crystal; space group; system; functional; result
AgSc3N(101) slab; I4/mcm; Sc termination above ScAg and, on the other side, N termination above Sc; r2SCAN; "mean surface energy 1.90 J/m²; mean tensile surface stress averaged over directions -0.4 N/m"
Mo4SrBa3O16(001) slab; P1; Ba termination above O and O and, on the other side, Sr termination above O; r2SCAN; "mean surface energy 0.57 J/m²; mean tensile surface stress averaged over directions 0.0 N/m"
GaNi2Tm6(101) slab; Immm; Ga termination above TmNi and, on the other side, TmNi termination above 2 Tm; r2SCAN; "mean surface energy 1.27 J/m²; mean tensile surface stress averaged over directions 0.5 N/m"
Sn4C2O12P2(001) slab; P21/c; half a layer of Sn termination above O; r2SCAN; "mean surface energy 0.36 J/m²; mean tensile surface stress averaged over directions 0.3 N/m"
WC-type molybdenum phosphide(10-10) slab; -; Mo termination above P and, on the other side, P termination above Mo; r2SCAN; "mean surface energy 2.29 J/m²; mean tensile surface stress averaged over directions 0.8 N/m"
Al8Mn4Pr(110) slab; I4/mmm; 2 Al termination above 2 Al and 2 Mn and, on the other side, PrMn2 termination above 2 Al; r2SCAN; "mean surface energy 1.59 J/m²; mean tensile surface stress averaged over directions 0.7 N/m"
Al3NiY10(0001) slab; P63/mmc; Y termination above 3 Y and, on the other side, 3 Y termination above Y3NiAl3; r2SCAN; "mean surface energy 1.20 J/m²; mean tensile surface stress averaged over directions 1.3 N/m"
ScHfCoIr; F-43m; (111) surface, ending in half a plane of Co over Sc and, on the other side, ending in half a plane of Co over Hf; r2SCAN; "mean surface energy 2.12 J/m²; mean tensile surface stress averaged over directions 2.5 N/m"
TaV4B6; Cmmm; (010) surface, ending in V over B and B; r2SCAN; "mean surface energy 3.84 J/m²; mean tensile surface stress averaged over directions 1.7 N/m"
chalcopyrite magnesium silicon phosphide(101) slab; -; half a layer of P termination above Mg; r2SCAN; "mean surface energy 1.08 J/m²; filled surface states above valence top 0.61 eV; mean tensile surface stress averaged over directions 1.7 N/m"
SnMgAg2Te4(103) slab; I-4; Te termination above Mg, Te and Ag and, on the other side, Sn termination above Te and Ag; r2SCAN+rVV10; "mean surface energy 0.46 J/m²; mean tensile surface stress averaged over directions 0.1 N/m"
Ag4ScY3(001) slab; P4/mmm; Y termination above Ag, Y and Ag and, on the other side, Ag termination above Y and Ag; r2SCAN; "mean surface energy 1.28 J/m²; mean tensile surface stress averaged over directions 0.9 N/m"